At the r2SCAN+SOC level, Pd3Au3Ag3In4Sn2 (R3, rhombohedral) (remark: doubtful: it includes the strain energy of another functional's geometry) shows a ΔE_mix vs. P3m1 PdAuAgSn2 and P3m1 PdAuAgIn2 of -19.77 meV per atom.